At the r²SCAN shifted to the HSE06 gap level, monoclinic indium nitrate (Cc) shows an index of refraction at 15° to the a-axis for a wavelength of 589 nm of 1.57, an index of refraction at 589 nm for light polarized 47° from the c-axis of 1.62 and a n (E ∥ b, λ = 589 nm) of 1.62. According to r²SCAN+rVV10 shifted to the HSE06 gap, monoclinic C₁₄H₁₀Br₂CuN₄ (P2₁/c) has an index of refraction at 19° to the a-axis for a wavelength of 589 nm of 1.81, an index of refraction at 589 nm for light polarized 15° from the c-axis of 2.11 and a n (E ∥ b, λ = 589 nm) of 2.17. At the r²SCAN shifted to the HSE06 gap level, Aurivillius-phase strontium bismuth tantalate (Cmc2₁) shows a n (E ∥ a, λ = 589 nm) of 2.26, a n (E ∥ b, λ = 589 nm) of 2.27 and a c-axis refractive index at 589 nm of 2.27. In experiments on SrBi2Ta2O9 (Cmc21), the refractive index is 2.25 (film, at 1064 nm). According to r²SCAN+U shifted to the HSE06 gap, rhombohedral BaF₆MnNa₂ (R3) has an ordinary index n_o at 589 nm (E ⊥ c) of 1.46 and a c-axis refractive index at 589 nm of 1.45. According to r²SCAN+U shifted to the HSE06 gap, tetragonal CoMg₆O₈Zn (P4/mmm) has an ordinary index n_o at 589 nm (E ⊥ c) of 1.82 and a c-axis refractive index at 589 nm of 1.80. At the r²SCAN shifted to the HSE06 gap level, tetragonal AgAuCs₂H₆ (I4/mmm) shows an ordinary index n_o at 589 nm (E ⊥ c) of 2.19 and a c-axis refractive index at 589 nm of 1.94. At the r²SCAN+rVV10 shifted to the HSE06 gap level, tetragonal CsCuPS₄ (I4/mcm) shows an ordinary index n_o at 589 nm (E ⊥ c) of 1.88 and a c-axis refractive index at 589 nm of 2.73. According to r²SCAN+rVV10 shifted to the HSE06 gap, C14H14Sn (P-1) has a refractive index at 589 nm in a direction 23° from the b axis of 1.65, an index of refraction at 589 nm for light polarized 22° from the c-axis of 2.12 and an index of refraction at 28° to the a-axis for a wavelength of 589 nm of 2.15. According to r²SCAN shifted to the HSE06 gap, triclinic FLiMgO₄S (P1̄) has a refractive index at 589 nm in a direction 34° from the b axis of 1.54, a refractive index along c* at a wavelength of 589 nm of 1.54 and an index of refraction at 26° to the a-axis for a wavelength of 589 nm of 1.55. According to r²SCAN+rVV10 shifted to the HSE06 gap, Pu2SeS2 (Immm) has a n (E ∥ a, λ = 589 nm) of 3.05, a n (E ∥ b, λ = 589 nm) of 2.73 and a c-axis refractive index at 589 nm of 3.04. At the r²SCAN+rVV10 shifted to the HSE06 gap level, Rb2K2ZnBi2 (R-3m) shows an ordinary index n_o at 589 nm (E ⊥ c) of 2.64 and a c-axis refractive index at 589 nm of 4.29. According to r²SCAN+U shifted to the HSE06 gap, monoclinic MnNa₄O₆Zn (C2) has a n (E ∥ b, λ = 589 nm) of 0.38, an index of refraction at 5° to the a-axis for a wavelength of 589 nm of 0.38 and a refractive index (589 nm, nearly ⊥ ab plane) of 0.92. At the r²SCAN+rVV10 shifted to the HSE06 gap level, monoclinic Nd₂PaRb₂Se₆ (C2/m) shows a refractive index along c* at a wavelength of 589 nm of 2.15, a n (E ∥ b, λ = 589 nm) of 2.55 and a n (E ∥ a, λ = 589 nm) of 2.55. At the r²SCAN+rVV10 shifted to the HSE06 gap level, C8H8N2 (P212121) shows a n (E ∥ a, λ = 589 nm) of 1.86, a n (E ∥ b, λ = 589 nm) of 1.77 and a c-axis refractive index at 589 nm of 2.05. According to r²SCAN+rVV10 shifted to the HSE06 gap, orthorhombic AgNpRbS₃ (Cmcm) has a n (E ∥ a, λ = 589 nm) of 3.06, a n (E ∥ b, λ = 589 nm) of 2.33 and a c-axis refractive index at 589 nm of 3.02. According to r²SCAN+rVV10 shifted to the HSE06 gap, orthorhombic CuLa₂NaS₄ (Cmcm) has a n (E ∥ a, λ = 589 nm) of 2.54, a n (E ∥ b, λ = 589 nm) of 2.48 and a c-axis refractive index at 589 nm of 2.63.